Computed values

RbYTe2 (P63/mmc, hexagonal)
functional: r2SCAN
density: 4.74 g/cm³
energy above competing phases: -127 meV/atom
cohesive energy: 4.01 eV/atom

YCrB4 (Pbam, orthorhombic)
functional: r2SCAN+rVV10
density: 5.21 g/cm³
energy above competing phases: -114 meV/atom
cohesive energy: 6.27 eV/atom
states at Fermi level: 0.04 per eV per atom
experimental value: density = 5.14 g/cm³ (YCrB4 type)